First-principles data

chalcopyrite AgInS2, biaxially strained by -2% in the (110) plane
functional: PBEsol
remark: doubtful: the gap is so narrow that the bands may be inverted
hole mass (harmonic mean over directions): 0.160 m_e

ThMoB4 (Cmmm)
functional: r2SCAN
density of states within about 0.4 eV of the Fermi level: 0.330 states/eV per atom

Ge11Sn (P3m1)
functional: PBE
lowest optical phonon at the zone centre (negative if imaginary): 34.24 cm⁻¹

Ni9Zn3O16 (C2)
functional: PBE+U
lattice constant a: 8.040 Å
lattice constant b: 7.945 Å
lattice constant c: 8.934 Å
β of the conventional cell: 90.40 °

SrCd2As2 (P-3m1), +2.4% biaxial strain parallel to (0001), zero out-of-plane strain
functional: HSE06@PBE
calculated smallest direct gap: 0.636 eV

beta-NiAl
functional: LDA
density of states within about 0.2 eV of the Fermi level: 0.406 states/eV per atom
mean Fermi velocity: 7.276 10⁵ m/s

NbMo2CrN4 (P2/m)
functional: LDA
density of states within about 0.2 eV of the Fermi level: 0.554 states/eV per atom
largest spin moment on one atom: 0.000 μB

delta-VN
functional: PBE
remark: doubtful: it includes the strain energy of another functional's geometry
formation energy: -0.91 eV per atom
observed: formation enthalpy -217.3 kJ/mol, or -1.126 eV/atom (B1)